First-principles data

Sc<sub>3</sub>AsOS (P2<sub>1</sub>/m, no. 11)
functional: HSE
theoretical electronic band gap: 0.00 eV

Zr<sub>3</sub>Ti<sub>3</sub>CoAs<sub>2</sub> (P-62m, no. 189)
functional: r²SCAN
interband part of Im ε(ω) at a photon energy of 0.5 eV: 74
interband part of Im ε(ω) at a photon energy of 0.75 eV: 39
interband part of Im ε(ω) at a photon energy of 1 eV: 35
interband part of Im ε(ω) at a photon energy of 1.25 eV: 35
interband part of Im ε(ω) at a photon energy of 1.5 eV: 26
interband part of Im ε(ω) at a photon energy of 2 eV: 17

Pd<sub>4</sub>AuIn (C2/m, no. 12)
functional: r²SCAN
D(E<sub>F</sub>) with spin-orbit interaction: 0.37 per eV per atom

BaMg<sub>2</sub>(PO<sub>4</sub>)<sub>2</sub> (R-3, no. 148)
functional: r²SCAN
CBM effective mass: 0.45 m₀

Ti<sub>3</sub>MoGa (C2/m, no. 12)
functional: r²SCAN
electric field gradient V<sub>zz</sub> at Mo: -3.14 ×10²¹ V/m²
(V<sub>xx</sub> − V<sub>yy</sub>)/V<sub>zz</sub> at the Mo site: 0.97
magnitude of the Mo quadrupole coupling constant: 1.67 MHz
highest nuclear quadrupole resonance frequency of molybdenum: 0.444 MHz
electric field gradient V<sub>zz</sub> at Ga: 5.99 ×10²¹ V/m²
(V<sub>xx</sub> − V<sub>yy</sub>)/V<sub>zz</sub> at the Ga site: 0.02

KLiSeF<sub>6</sub> (P312, no. 149)
functional: r²SCAN
energy above the convex hull: 90 meV atom⁻¹
cohesive energy: 3.50 eV per atom
crystal density: 2.87 g/cc

LaTiNbO<sub>6</sub> (Pna2<sub>1</sub>, no. 33)
functional: r²SCAN
E<sub>g</sub> (r2SCAN, no SOC): 3.37 eV

K2CaCr2O8·2H2O (P-1)
functional: r²SCAN
magnitude of the Ca quadrupole coupling constant: 1.34 MHz
highest nuclear quadrupole resonance frequency of calcium: 0.279 MHz
electric field gradient V<sub>zz</sub> at Cr: -1.30 ×10²¹ V/m²
(V<sub>xx</sub> − V<sub>yy</sub>)/V<sub>zz</sub> at the Cr site: 0.69
magnitude of the Cr quadrupole coupling constant: 4.72 MHz
highest nuclear quadrupole resonance frequency of chromium: 2.54 MHz